Computed values

DFT (PBE) run on RuCoNi2B4 [#6] finished: mean distance from the Ru site to its 7 nearest neighbours = 2.203 Å
DFT (PBEsol) run on ruarsite (RuAsS) [#14] finished: mean distance from the Ru site to its 7 nearest neighbours = 2.447 Å